Computed values

[LAK on r²SCAN geometries] amorphous InGaZnO4 (cooled at 270 K/ps), In atom (neighbours O at 2.02, 2.10, 2.13, 2.14 and 2.40 Å; nearest metal Zn at 2.90 Å; 2.48 Å from the defect) at an O vacancy (charge +1; the missing O was bonded to 2 In and 1 Zn; nearest metals Zn at 1.9 Å, In at 2.2 Å, In at 2.5 Å, Zn at 2.8 Å and Zn at 3.1 Å) (remark: not checked against measurements; a learned potential made the glass; the isotropic part lacks core polarization; this form is never the stable one in HSE06): A_iso(¹¹⁵In) = 32.7 MHz, weakest principal hyperfine coupling to the indium-115 nucleus = 31.2 MHz, intermediate-magnitude principal value of the ¹¹⁵In hyperfine tensor = 32.5 MHz, strongest principal hyperfine coupling to the indium-115 nucleus = 34.4 MHz